DFT results

Crystal, Symmetry, Method, Result
Cs7Fe4F15, P21/c, r2SCAN+U, Neel temperature 12 K; mean field temperature 53 K; Curie Weiss temperature -27 K; magnon bandwidth 8.0 meV; fastest magnon speed 1.9 km/s
Ca2ZnRhO5, Cmc21, r²SCAN, computed band gap 0.00 eV
LiTiO2, P-1, HSE06, sizes of the largest moments within atomic spheres (Ti) 0.70 μB
C13H14FIN2, P-1, r2SCAN+rVV10, mean electron effective mass 7.70 m_e
SrGaOsO5, C2/c, r2SCAN shifted to the HSE06 gap, computed onset above band gap 0.09 eV; onset of direct absorption at 10 per μm 2.64 eV; direct absorption at 589 nm 0.00 per μm; efficiency of an ideal solar cell 0.5 μm thick by direct absorption 10.2 %
Sr5Cr3O12F, P21, r2SCAN+U, field gradient Vzz (F) -0.91 ×10²¹ V/m²; field gradient's asymmetry (F) 0.02
Sc4BBr2Cl3, C2/m, r²SCAN, formation energy -1.76 eV/atom
Ca3Ni3Ga8, Immm, r²SCAN, formation energy -0.47 eV/atom
ZrSe3 (zirconium triselenide), P21/m, r2SCAN+rVV10, shear modulus 22.5 GPa; Young's modulus 56.4 GPa; Poisson ratio 0.25; density 5.66 g/cm³; hydrostatic bulk modulus 34.2 GPa; universal anisotropy index 2.3
Gd2Ru2Ir3B4, Fmmm, r²SCAN, quadrupole coupling size (Ru) 73.4 MHz; highest NQR line (Ru) 21.0 MHz; field gradient Vzz (B) 0.91 ×10²¹ V/m²; field gradient's asymmetry (B) 0.63; quadrupole coupling size (B) 0.895 MHz; highest NQR line (B) 0.476 MHz
Sr3Pd7Ag2, R-3m, r²SCAN, nearest neighbours (Pd–Pd) 2.75 Å; nearest neighbours (Pd–Ag) 2.76 Å; nearest neighbours (Sr–Pd) 3.15 Å; nearest neighbours (Sr–Ag) 3.20 Å
CaAgNiF6, C2/c, r2SCAN+U, elastic constant (C44) 29.2 GPa; elastic constant (C55) 30.0 GPa; elastic constant (C66) 26.0 GPa; elastic constant (C15) 5.0 GPa; elastic constant (C25) 2.0 GPa; elastic constant (C35) 6.3 GPa